Simulation summary

C6H16CdN2O11 (space group C2/c, No. 15) | HSE06 hybrid DFT | calculated minimum vertical gap between the valence and conduction bands 5.33 eV | calculated band gap with SOC 5.30 eV
Sr2OsN4 (space group P21/m, No. 11) | r2SCAN meta-GGA | calculated minimum vertical gap between the valence and conduction bands 2.11 eV | calculated band gap with SOC 2.07 eV
double perovskite Ca2CrMoO6 | HSE06 hybrid DFT | calculated minimum vertical gap between the valence and conduction bands 1.60 eV
Ba2AlCrTe5 (space group Cmc21, No. 36) | r²SCAN+rVV10 | calculated minimum vertical gap between the valence and conduction bands 0.81 eV | calculated band gap with SOC 0.30 eV